First-principles data

compound & system & method & remark & smallest-magnitude principal value of the ⁶⁹Ga hyperfine tensor [MHz] & ⁶⁹Ga A-tensor eigenvalue of intermediate magnitude [MHz] & principal value of A(⁶⁹Ga) with the greatest magnitude [MHz] \\
\hline
α-gallium nitride & Cd–Mn defect pair (Cd_{Ga}–Mn_{Ga}), charge 0, spin 3/2, about Cs symmetry, nucleus: Ga with 4 N at 1.94 to 1.95 Å, 3.22 Å from the atom with the most spin, mean of 2 alike & HSE06 & the isotropic part lacks core polarization & 16.9 & 18.1 & 22.5 \\